amorphous SiO2 with a surface OH density of 4.1 nm⁻², band of the umbrella of CH3 bonded to C (mixed with the wag of CH2 bonded to C and N; 2 modes per cell) at the reacting site before the step O-H* + (O)2Hf(NEtMe)2* → (O)3Hf(NEtMe)* + HNEtMe (earlier: Hf(NEtMe)4 binds at O-H and loses NEtMe as HNEtMe, then the grafted group loses NEtMe as HNEtMe to another O-H), in-plane cell area of 1.5 nm² | DFT-PBEsol (remark: not checked against measurements; one small patch, and a learned potential made the glass) | absolute IR intensity A per cell (E-field perpendicular to the surface): 0.7 km/mol
amorphous indium gallium zinc oxide with an atomic ratio of In:Ga:Zn = 2:3:1, In atom (bonded to 5 O; to 7 O without the defect; 3.70 Å from the defect) at an O vacancy (charge +2; the missing O was bonded to 1 In, 2 Ga and 1 Zn; nearest metals In at 2.0 Å, Ga at 2.0 Å, Zn at 2.2 Å, Ga at 2.4 Å and Ga at 3.4 Å) | DFT (r2SCAN) (remark: not checked against measurements; a learned potential made the glass; includes a lasting rearrangement of the glass; without the cell's charged background, about 0.2 eV higher per unit of positive charge; with the core hole its sign may differ) | initial-state In 1s binding energy relative to the average for indium in the defect-free film: 0.23 eV | initial-state In 1s core-level shift (CLS) from the same atom's binding energy in the pristine structure: 0.32 eV
a single H adatom on monolayer h-BN | rev-vdW-DF2 (remark: not checked against measurements) | adatom binding energy relative to the free atom (negative = bound): -0.154 eV
SiH2(NEt2)2 adsorbed on bare β-Ga2O3(010), molecularly adsorbed at 0.49 per nm² | ωB97M-V//r2SCAN+rVV10 (remark: not checked against measurements; partly dissociated, with a bond stretched by over 18%; the surface is metastable, as it has a lower form; at best metastable, as a reacted form is lower in r2SCAN+rVV10) | adsorption energy E_ads (negative = exothermic): -3.09 eV